Computed values

formula	symmetry	case	theory	remark	result
amorphous In-Ga-Zn oxide (In:Ga:Zn = 1:1:4)	-	O atom (bonded to 1 In and 3 Zn; 3.81 Å from the defect) at interstitial H (charge -1; as H on metal; nearest metals Zn at 1.9 Å, In at 1.9 Å, Zn at 2.2 Å, Zn at 2.5 Å and Zn at 3.2 Å)	r²SCAN	such values missed their lab check; a learned potential made the glass; usually not the lowest form at this charge; includes a lasting rearrangement of the glass	quadrupole coupling C_Q of ¹⁷O -2.38 MHz; field-gradient asymmetry η 0.27
HfO2	Pca21	Mg on Hf's site next to Y on Hf's site, in its lowest form at each charge	DD-r2SCAN	the supercell may bias an open shell's anisotropy; not checked against measurements	slope of the formation energy with tensile biaxial strain in the (001) plane (charge 0) -46 meV/%; slope of the formation energy with tensile strain under uniaxial stress along [100] (charge 0) 82 meV/%
hydroxylated monoclinic ZrO2(-111), with 4.5 bridging OH per nm²	-	N atom (in C4H11N2Zr; bonded to 2 C and Zr) of the adsorbed product of the step O-Zr(NMe2)3* → O-Zr(NMe2)(NMeCH2)* + HNMe2 (earlier: Zr(NMe2)4 binds at O-H and loses NMe2 as HNMe2), coverage 0.75 per nm²	r2SCAN on r2SCAN+rVV10 geometries	the product may have lower forms	Bader charge of N (ground state) -1.33 e; Bader charge of N (with the core hole, counting its charge) -1.23 e; adsorbate's gain of Bader electrons with the core hole (which overstates the charge transfer) 0.29
gaseous PtF2	-	name: platinum difluoride	binary-encounter-Bethe (BEB) theory on G0W0 levels//ωB97X-D3(BJ)	not checked against measurements	electron-impact ionization rate coefficient (Maxwellian electrons, kT = 2 eV) 8.7e-17 m³/s; electron-impact ionization rate coefficient (Maxwellian electrons, kT = 3 eV) 9.3e-16 m³/s; electron-impact ionization rate coefficient (Maxwellian electrons, kT = 5 eV) 7.4e-15 m³/s; electron-impact ionization rate coefficient (Maxwellian electrons, kT = 10 eV) 4.5e-14 m³/s
reaction Ni(dmap)2* → Ni(dmap)* + dmap* on Ni/Si-terminated NiSi(111) precovered with 13.0 Si per nm²	-	1.54 nm² cell, dmap: 1-dimethylamino-2-propoxide	RPBE//rev-vdW-DF2	the surface itself rearranges; the search may have missed a lower arrangement of the layer	reverse activation barrier from the separately adsorbed products 3.54 eV
amorphous Ga-Zn oxide (Ga:Zn = 1:1)	-	Ga atom (bonded to 4 O; to 5 O without the defect; 3.49 Å from the defect) at interstitial H (charge -1; as H on metal; nearest metals Zn at 1.6 Å, Zn at 1.7 Å, Ga at 3.2 Å, Ga at 3.2 Å and Ga at 3.5 Å)	LAK on r2SCAN geometries	such values missed their lab check; a learned potential made the glass; usually not the lowest form at this charge; includes a lasting rearrangement of the glass	quadrupole coupling C_Q of ⁷¹Ga 11.8 MHz
second transition state for Al–As bond cleavage in AlCl₂(H₂O)-AsH₂ (AlAs cluster model) by HF in aqueous solution	-	3 further explicit waters, etchant at 1 mol/L, direct path with no adduct; at this point: Al-F forms, Al-As breaks and 2 H transfers	ωB97M-V/SMD//B3LYP-D4	-	Al-As Wiberg bond order (bond to the leaving group) 0.58; intrinsic atomic orbital charge on the central Al 1.06 e; intrinsic atomic orbital charge on the leaving As 0.33 e; Al-F Wiberg bond order (forming bond) 0.10
HfZrO₄	#7	carbon replacing oxygen (C_O), on the O sublattice with 2 Hf and 2 Zr neighbours, average bond length 2.19 Å, total magnetization 0 μB for q = +4 and 1 μB for q = +3, in a metastable structure at q = +4	DD-r2SCAN	it has rearranged away from the named sites; such values missed their lab check	relaxation energy (charge +4, from the geometry of charge +3) 1.50 eV; Huang Rhys factor (charge +4, from the geometry of charge +3) 41; effective phonon energy (charge +4, along the +4/+3 configuration coordinate) 32 meV; relaxation energy (charge +3, from the geometry of charge +4) 1.55 eV; Huang Rhys factor (charge +3, from the geometry of charge +4) 38; effective phonon energy (charge +3, along the +4/+3 configuration coordinate) 37 meV
loss of one H atom from adsorbed Ir(CH₂CHCH₂)(CO)₃ to the Ir(111) surface, leaving Ir(CH₂CCH₂)(CO)₃* and H*, at an oxygen precoverage of 7.4 atoms per nm²	-	lateral cell area: 1.61 nm²	RPBE//rev-vdW-DF2	the barrier may be far too high, as the path may not begin at the reactant's lowest pose	energy of the transition state relative to the gas-phase reactant 0.81 eV; energy of the transition state less that on the clean surface, both relative to the gas 2.08 eV
amorphous oxide of Ga and Zn in the atomic ratio 2:1	-	H atom (neighbours Ga at 1.60 Å (which has 3 O); nearest O at 2.69 and 2.76 Å) at an O vacancy holding one H (charge 0; as H on metal; the missing O was bonded to 2 Ga and 1 Zn; nearest metals Ga at 1.8 Å, Ga at 2.0 Å, Zn at 2.4 Å, Ga at 3.6 Å and Ga at 3.6 Å)	LAK on r2SCAN geometries	not checked against measurements; a learned potential made the glass; it may ionize in a larger cell; this form is never the stable one in HSE06	isotropic ¹H hyperfine coupling 9.1 MHz; principal ¹H hyperfine value (smallest in size) -1.9 MHz; principal ¹H hyperfine value (middle in size) -2.4 MHz; principal ¹H hyperfine value (largest in size) 31.5 MHz
MgZnSe₂	#115	arsenic replacing zinc (As_Zn), alloy with an ordered atomic arrangement	r2SCAN+rVV10	-	Bader charge of the As atom (defect charge +2) 0.67 e; Bader charge of the As atom (defect charge +1) 0.68 e; Bader charge of the As atom (defect charge 0) 0.41 e; Bader charge of the As atom (defect charge -1) -0.02 e
cyclo[C(CH₂CH₃)CH(O)CHCHCH]* → cyclo[C(CHCH₃)CH(O)CHCHCH]* + H* on Rh(100)	-	-	optB88-vdW//rev-vdW-DF2	the same calculation in rev-vdW-DF2 missed its lab check	activation barrier from the adsorbed reactant 0.52 eV
the product complex of the gas-phase protolysis Pt(CH3O)F5 + CH3OH → Pt(CH3O)2F4 + HF	-	triplet	ωB97X-D3(BJ)	-	Pt-F distance (bond that the reaction breaks) 3.67 Å; Pt-F Mayer bond order (bond that the reaction breaks) 0.03; H-O distance (bond that the reaction breaks) 2.95 Å; H-O Mayer bond order (bond that the reaction breaks) 0.00; Pt-O distance (bond that the reaction forms) 1.97 Å; Pt-O Mayer bond order (bond that the reaction forms) 0.68
silicon-rich hydrogenated amorphous silicon nitride (SiN:H) with 13% H (modelled as Si52N56H16)	-	reaction Si-Si + HCl → Si-Cl + H-Si of one molecule with one Si-Si bond, at one 2.44 Å bond picked as typical, with the attacked Si bonded to 3 N and 1 Si, and the leaving Si to 3 N and 1 Si at angles of 90°, 114° and 119° to the bond, at the transition state	r2SCAN+rVV10	the glass is a bond-switching model	Bader charge of the attacked Si 2.36 e; Bader charge of the leaving Si 2.28 e; Bader charge of the molecule's Cl -0.41 e; Bader charge of the transferred H 0.23 e
amorphous multicomponent oxide with In, Ga and Zn cations in a mole ratio of 3:1:2	-	13 O atoms (those within 4 Å of the defect) at an O vacancy holding one H (charge -1; as H on metal; the missing O was bonded to 1 In, 1 Ga and 2 Zn; nearest metals Ga at 2.0 Å, Zn at 2.1 Å, Zn at 2.1 Å, In at 2.5 Å and Ga at 3.3 Å)	r²SCAN	not checked against measurements; a learned potential made the glass; it may ionize in a larger cell; metals trap two of the electrons, and in HSE06 such forms are almost never as stable as charge +1; without the cell's charged background, about 0.2 eV higher per unit of positive charge	mean initial-state O 1s binding-energy shift (relative to the same atoms without the defect) -0.09 eV
TiN	#225	(7 11 9) free surface, unreconstructed vicinal of Ti-terminated (111), edge termination lowest in energy in PBEsol at midpoint chemical potentials, minimum coordination 3 (on Ti), Δn_N = +1 per period relative to crystal and terraces	LDA on rescaled PBEsol geometries	not checked against measurements	work function 4.39 eV
nitrogen on the oxygen site near the interface of SiO₂ on polar-face GaN	-	2.0 Å into amorphous SiO₂ from interface 2 (N face, (0001̄), of GaN against SiO₂), site bonded to 1 Ga + 1 Si	HSE	one site in one model	net spin moment (charge state +2) 1 μB; length of the N atom's shortest bond, to O (charge state +2) 1.330 Å; intrinsic atomic orbital (IAO) charge of the N atom (charge state +2) -0.29 e; largest Hirshfeld spin of one atom, on N (charge state +2) 0.57 μB
clean (111) surface of Cu₂O	-	surface Cu atom (bonded to 2 H and O, and to C of the adsorbate; 0.7 Å below the adsorbate-free surface's top heavy atom) beside reacted AlEt3 (split into C4H10Al (on Cu and O) and C2H5O (with O from the slab, with no bond to the surface)), surface coverage 0.81 nm⁻²	HSE06 ΔSCF on r2SCAN+rVV10 geometries	its lab check passed, but had no case like this; another termination may be more stable; the surface is metastable, as it has a lower form; other products may be lower; less sure for a transition metal in a compound	core-level Cu 2p3/2 binding-energy shift (relative to the substrate's own line) 0.71 eV
MgZnO₂ (Pmc2₁) with Sn replacing 3.12% of the Zn atoms, a dopant density of 6.6×10²⁰ cm⁻³	-	ordered alloy, periodically repeated neutral dopants, lattice constants fixed at the undoped r2SCAN values, no SOC	r²SCAN	not checked against measurements	band velocity relative to the undoped band's (corrected for the array's band folding, conduction band, at the level that one electron per dopant would reach) 0.93; spectral weight kept by the unfolded band (conduction band, at the level that one electron per dopant would reach) 81 %; share of the band on Sn (conduction band, at the level that one electron per dopant would reach) 3.3 %; share of the band on the replaced atom before doping (conduction band, at the level that one electron per dopant would reach) 1.0 %
Mn substituting for Sc at the Σ11 (113)[1-10] symmetric tilt grain boundary in L12 Al3Sc	-	0.9 solute atoms per nm²	LDA + Landauer transport	the same calculation in r2SCAN missed its lab check on pure metals' clean boundaries; what a magnetic solute adds depends strongly on the functional; may not be converged	specific resistance added to the clean boundary's 0.020 fΩ m²; specific resistance 1.73 fΩ m²; mean electron reflection probability 49.8 %; Landauer conductance per area 0.2877 ×10¹⁵ S/m²
homogeneous gas-phase protolytic reaction between NiCl₂ and HI producing NiClI and HCl	-	-	ωB97X-D3(BJ)	-	Ni-I distance (new bond in the first product) 2.37 Å; Ni-I Mayer bond order (new bond in the first product) 1.31; Hirshfeld charge on the Ni in the first product 0.34 e; H-Cl distance (new bond in the second product) 1.28 Å; H-Cl Mayer bond order (new bond in the second product) 0.99
an O vacancy with added H near the interface of amorphous HfO2 on amorphous Al2O3	-	0.9 Å into the amorphous Al2O3 from interface 1	HISS	one site in one model; a lower structure may be missing; not checked against measurements	passivation reaction energy (negative if exothermic) exchanging atoms with H2 molecules (Fermi level at mid-gap of amorphous HfO2) -0.30 eV
hexagonal La2O3	P-3m1	Hf on La's site next to Zr on La's site, charge +1, spin 1/2, about Cs symmetry, nucleus: La with 7 O at 2.36 to 2.79 Å, 6.49 Å from the atom with the most spin, mean of 2 alike	DD-PBE0 on HSE06 geometries	this charge is never the stable one; the isotropic part lacks core polarization	isotropic ¹³⁹La hyperfine coupling a 14.4 MHz; axial ¹³⁹La hyperfine coupling b (A∥ = a + 2b) -0.25 MHz
Ge(OH)F₂-OSiH₃ + F⁻(aq) (Ge–O cleavage, SiGe oxide cluster model)	-	microsolvated by 3 extra waters, 1 mol/L etchant, associative route	ωB97M-V/SMD//B3LYP-D4	this method missed its lab check	Gibbs energy of the fourth intermediate relative to the separated reactants (adduct, 25 °C) -24.7 kJ/mol; Gibbs energy of the fifth transition state relative to the separated reactants (Ge-O breaks, 25 °C) -14.9 kJ/mol; Gibbs energy of the product complex relative to the separated reactants (25 °C) -30.8 kJ/mol